Task: estimate the rev-vdW-DF2 result for the sublimation Cd2(C7H14NS2)4(s) → Cd2(C7H14NS2)4(g) (C7H14NS2 has SMILES CC(C)N(C(=S)[S-])C(C)C) (molecular crystal, space group P21/c, 2 formula units per primitive cell) (remark: this method missed its lab check on differences between like compounds; probably too high, as the crystal has no thermal expansion or disorder).
Answer: sublimation entropy at 298 K and 1 bar 318 J/(mol K)